formula & space group & theory & result \\
\hline
NbInTe3 & #143 & r²SCAN+rVV10 & ΔE_f -0.4 eV atom⁻¹ \\
CrMoB4 & #166 & DFT-r2SCAN & bulk modulus 265 GPa \\
Cr3Cu2TeS4 & #191 & DFT-r2SCAN & calculated energy band gap 0.0 eV \\
MoHfO4 & #123 & r²SCAN+U & ΔE_f -2.9 eV atom⁻¹ \\
Pd6Fe & #12 & PBEsol+DMFT at 600 K with a fixed double counting & magnetic-ion character at the poorer band edge in DMFT, set to 0 if gapless or if a wide band determines the gap 0.00 % \\
TiNi2BiO6 & #148 & r²SCAN+U+rVV10 & ΔE_f -1.8 eV atom⁻¹ \\
Sc2CaK2Te5 & #160 & DFT-r2SCAN & bulk modulus 32 GPa \\
Fe2Sr2As3P & #6 & DFT-r2SCAN & ΔE_f -0.8 eV atom⁻¹ \\
Ir2FeGa & Cmcm & DFT-r2SCAN & crystallographic density D_x 15.54 g/cc; decomposition energy ΔE_d (compound minus competing phases) 18 meV/atom; cohesive energy (E_coh) 5.77 eV atom⁻¹; N(E_F) 0.29 per eV per atom \\
P2O5 & #43 & DFT-r2SCAN & ε_∞ (r2SCAN) 2.44 \\
Sr2TiGeO6 & I41/amd & DFT-r2SCAN & crystallographic density D_x 5.67 g/cc; decomposition energy ΔE_d (compound minus competing phases) 20 meV/atom; cohesive energy (E_coh) 5.86 eV atom⁻¹ \\
Mn7C & #63 & DFT-r2SCAN & ΔE_f 0.1 eV atom⁻¹ \\